First-principles data

Crystal  Method  Remark  Energy of formation from CH4(g) and H2(g) [eV]
CCHCHCC adsorbate on Ru(10-15)  RPBE//rev-vdW-DF2  the same calculation in rev-vdW-DF2 missed its lab check  6.09